harmonic transition-state theory on r²SCAN+rVV10//rev-vdW-DF2 gives the reaction Rh(MeCp)(chd)* → Rh(chd)* + (MeCp)* on Rh(211) (chd: 1,3-cyclohexadiene) (remark: the same calculation in rev-vdW-DF2 missed its lab check on barriers; no saddle, as the path falls straight to the products; the slab's lower magnetic state isn't used) a log10 of the forward rate constant in s⁻¹ (200 °C) of 12.1, a log10 of the forward rate constant in s⁻¹ (300 °C) of 12.3, a log10 of the forward rate constant in s⁻¹ (400 °C) of 12.4, a log10 of the backward rate constant in s⁻¹ (300 °C, per site at unit coverages) of -6.1 and a log10 of the reaction probability per collision from the gas (300 °C) of 0.0.
ωB97M-V//ωB97X-D3(BJ) predicts that gaseous SbHMe2 (name: hydridodimethylantimony) has a Sb 5p share of the orbital emptied by vertical ionization of 61 %, a Sb 5s share of the orbital emptied by vertical ionization of 16 %, a C 2p share of the orbital emptied by vertical ionization of 13 %, a H 1s share of the orbital emptied by vertical ionization of 8 % and a root-mean-square radius of the orbital emptied by vertical ionization of 1.8 Å.